Within DFT (PBEsol), Ta7Mo (Cmmm) is found to have an electronic DOS in a window of about ±0.4 eV centered on the Fermi energy of 1.175 states/eV per atom, a Hill shear modulus of 69.72 GPa, an aggregate Young's modulus Y (VRH) of 188.8 GPa and a ν$_{VRH}$ of 0.354. Within DFT (PBEsol), Rh substituting for Al in Sr2AlNbO6 (Fm-3m) (1 in 4) is found to have a substitution energy E$_{sub}$ of 5.98 eV. Within DFT (PBEsol), a Ru$_{Co}$ center (next to 6 Co, 2 Pd and 4 Pt) in tetragonal PdPt$_{2}$Co$_{5}$ (I4/mmm) (1 in 20) is found to have an electronic DOS in a window of about ±0.4 eV centered on the Fermi energy of 1.203 states/eV per atom, a spin polarisation of the electronic states near the Fermi level of -51.82 %, a total spin moment m$_{s}$ of the cell of 38.22 μB and a largest local spin magnetic moment μ$_{spin}$ of 1.885 μB. triclinic Be$_{4}$Sn$_{4}$P$_{4}$Bi$_{3}$Sb (P1) was studied in DFT (PBEsol), where its ΔE$_{f}$ equals -0.01 eV/atom. A neutral V$_{N}$ center (next to 6 Sc) in rhombohedral GaInSc$_{2}$N$_{4}$ (R3m) (32-atom cell, from the pure elements) was studied in hybrid DFT (HSE06) (remark: doubtful: it includes the strain energy of another functional's geometry), where its formation energy equals 4.63 eV. Within HISS+SOC, monoclinic Cd$_{2}$BaCs$_{2}$Se$_{4}$ (C2/m) is found to have a calculated E$_{g}$ (direct) of 2.593 eV and a directional harmonic mean hole mass ⟨1/m$_{h}$*⟩⁻¹ of 0.859 m0. Ag substituting for Mo in MoAl5 (R-3c) (12.5% Ag) was studied in OFR2, where its electronic DOS in a window of about ±0.4 eV centered on the Fermi energy equals 0.314 states/eV per atom. the hexagonal AgPd(11$\bar{2}$0) surface (P$\bar{6}$m2) (7.0 Å film) was studied in hybrid DFT (HSE06), where its electronic DOS in a window of about ±0.2 eV centered on the Fermi energy equals 0.366 states/eV per atom. Within GAM, BaFe2P2O8 (R-3) (remark: doubtful: it includes the strain energy of another functional's geometry) is found to have a ΔE$_{f}$ of -1.98 eV/atom. Within HSE06+D3(BJ), monoclinic Ni$_{2}$VTe$_{3}$ (P2$_{1}$/m) (remark: doubtful: it includes the strain energy of another functional's geometry) is found to have a ΔE$_{f}$ of -0.33 eV/atom. Within PET-OMat-S (machine-learned potential), trigonal Cu$_{5}$NiRu$_{2}$ (P3m1) is found to have a lowest zone-center optical phonon frequency (negative if imaginary) of 41.20 cm-1. Within mBEEF, W substituting for Bi in GeBi2Te4 (R-3m) (1 in 8) is found to have a total spin moment m$_{s}$ of the cell of 3 μB and a largest local spin magnetic moment μ$_{spin}$ of 2.008 μB. Within SevenNet-0 (machine-learned potential), a neutral V$_{Sr}$ center in rhombohedral YSr$_{2}$AsO$_{6}$ (R$\bar{3}$) (30-atom cell, from the pure elements) is found to have a formation energy of 8.10 eV. monoclinic PdGeSe$_{3}$ (C2/m) was studied in DFT (LDA) (remark: doubtful: it includes the strain energy of another functional's geometry), where its ΔE$_{f}$ equals -0.25 eV/atom. Within DFT (PBEsol), the (10-11) surface of Ti7Cr6 (R-3m) (8.2 Å film) is found to have a surface formation energy of 2.64 J m-2. the pyrite-type PbO$_{2}$(110) surface (Pa$\bar{3}$) (5.7 Å film) was studied in DFT (LDA), where its ionization potential (IP) equals 6.89 eV. monoclinic GaIn$_{2}$AlMg$_{10}$Ca$_{2}$ (C2) was studied in DFT (PBEsol), where its ΔE$_{f}$ equals -0.14 eV/atom. Within PBEsol+DMFT, monoclinic MnCa$_{5}$P$_{4}$ (Cm) (remark: not the ground state) is found to have a largest long-lived d-shell local moment in the paramagnetic state of 4.638 μB and a largest instantaneous d-shell moment m$_{inst}$ of 4.681 μB. Within hybrid DFT (HSE06), the rhombohedral BiSrO$_{3}$(11$\bar{2}$0) surface (R$\bar{3}$) (12.2 Å film) is found to have an EA of 3.41 eV. Within DFT (PBEsol), trigonal ZrHfO$_{2}$ (P321) is found to have an electronic DOS in a window of about ±0.4 eV centered on the Fermi energy of 0.076 states/eV per atom, a Hill shear modulus of 130.0 GPa, an aggregate Young's modulus Y (VRH) of 326.1 GPa, a maximum zone-centre phonon frequency ω$_{max}$ of the modelled cell of 550.1 cm-1, an alloy formation enthalpy from the P$\bar{6}$2m parent compounds ZrO and HfO of 0.880 meV atom⁻¹ and a ν$_{VRH}$ of 0.254. Within DFT (r2SCAN), the (101) surface of Ru2PtAl3 (P4/mmm) (11.4 Å film) (remark: doubtful) is found to have an electronic DOS in a window of about ±0.2 eV centered on the Fermi energy of 0.457 states/eV per atom. Within vdW-DF-cx, CrIr2Zn (P4/mmm) is found to have an electronic DOS in a window of about ±0.2 eV centered on the Fermi energy of 0.652 states/eV per atom and an average electron speed at the Fermi level of 5.055 10⁵ m/s. orthorhombic HgCd$_{4}$S$_{5}$ (Imm2) was studied in DFT (PBEsol), where its ΔE$_{f}$ equals -0.54 eV/atom. Within BLYP, a Cl$_{S}$ center in orthorhombic MoCS (Cmc2$_{1}$) (1 in 12) (remark: doubtful: it includes the strain energy of another functional's geometry) is found to have a substitution energy E$_{sub}$ of 1.82 eV.